Simulation summary

[PBEsol] Br₄Cs₂F₂Se [I4/mmm]: hole mass (harmonic mean over directions) = 1.356 m_e, highest zone-centre vibration of the computed cell = 446.8 cm⁻¹
[PBEsol] Cl₄K₂O₂Ru [I4/mmm] (remark: doubtful): hole mass (harmonic mean over directions) = 2.568 m_e
[AK13] MgBeSe2 [I-42d]: hole mass (harmonic mean over directions) = 0.697 m_e
[AM05] BiClSr₂ [R3̄m]: hole mass (harmonic mean over directions) = 0.316 m_e, shear modulus (Hill average) = 13.22 GPa, Young's modulus (Hill average) = 33.74 GPa, elastic constant C11 = 51.22 GPa, elastic constant C12 = 22.76 GPa
[LMBJ] AsTe₂Tl [R3m]: hole mass (harmonic mean over directions) = 0.262 m_e
[rev-vdW-DF2] beta-CN₂Sr [R3̄m], pressurized to 2 GPa: hole mass (harmonic mean over directions) = 0.828 m_e
[TASK] InN₄ScY₂ [P4mm]: hole mass (harmonic mean over directions) = 0.420 m_e
[r2SCAN] Ag₂Ga₂S₃Te [C2]: hole mass (harmonic mean over directions) = 0.369 m_e, energy of mixing from AgGaS2 and AgGaTe2 in the I-42d structure = 25.43 meV/atom